{"compound": "NbRu₂Zn", "space_group": "P4/mmm", "method": "DFT (r2SCAN)", "crystallographic density Dx [g/cm^3]": 10.29, "signed distance to the hull of all other phases (positive above) [meV per atom]": -32, "E_coh per atom [eV atom⁻¹]": 5.45, "electronic density of states at the Fermi level N(EF) [per eV per atom]": 0.42}
{"compound": "Pb₄Sn₁₁VTe₁₆", "space_group": "Cm", "method": "r²SCAN+rVV10", "crystallographic density Dx [g/cm^3]": 6.87, "signed distance to the hull of all other phases (positive above) [meV per atom]": 28, "E_coh per atom [eV atom⁻¹]": 3.31, "electronic density of states at the Fermi level N(EF) [per eV per atom]": 0.00}
{"compound": "Ga₂AlN₃", "space_group": "Cmc2₁", "method": "r²SCAN+rVV10", "crystallographic density Dx [g/cm^3]": 5.25, "signed distance to the hull of all other phases (positive above) [meV per atom]": 1, "E_coh per atom [eV atom⁻¹]": 5.07}
{"compound": "CaRh₂O₄", "space_group": "Pnma", "method": "DFT (r2SCAN)", "crystallographic density Dx [g/cm^3]": 6.79, "signed distance to the hull of all other phases (positive above) [meV per atom]": -45, "E_coh per atom [eV atom⁻¹]": 5.12}